Calculated properties

Compound & Space group & System & Theory & Remark & Result \\
\hline
BaSb2 & I41/amd & - & MACE-MPA-0 (machine-learned potential) & - & G$_{Hill}$ 2.06 GPa; Hill-averaged Young's modulus 6.09 GPa; single-crystal elastic constant C11 46.11 GPa; single-crystal elastic constant C12 38.18 GPa; single-crystal elastic constant C13 41.24 GPa; single-crystal elastic constant C33 42.41 GPa \\
Hf5Te4 & I4/m & Ba substituting for Hf (12-fold site), 1 in 15 & PBEsol & - & average DOS within approximately ±0.4 eV of the Fermi level 0.577 states/eV per atom \\
tetragonal potassium pentafluoromanganate(III) & P4/mmm, tetragonal & - & HSE06 & not the ground state & theoretical E$_g$ 2.9 eV \\
La2Rh2Pd & P4/mbm & (100) surface, 11.0 Å film & r2SCAN-L & - & work function φ 3.1 eV \\
orthorhombic WIrO$_5$ & Amm2, orthorhombic & F-on-O substitution (FO) (next to 2 Ir and 1 W), 1 of 20 replaced & vdW-DF2 & doubtful: it includes the strain energy of another functional's geometry & substitutional energy -0.2 eV \\
tetragonal In$_2$Mg$_4$N & I4$_1$/amd, tetragonal & neutral Mg vacancy (VMg) (11-fold site), 28-atom host supercell, chemical potentials taken from the elemental phases & WC & doubtful: it includes the strain energy of another functional's geometry & formation enthalpy 1.3 eV \\
monoclinic Pt$_2$CoRh$_6$ & C2/m, monoclinic & (100)-oriented surface, 10.8 Å slab & r²SCAN & - & work function φ 4.6 eV \\
BaNiGe & - & (001) film, about 8 Å thick (on the ordered crystal's own axes) & HISS & - & average DOS within approximately ±0.2 eV of the Fermi level 0.440 states/eV per atom \\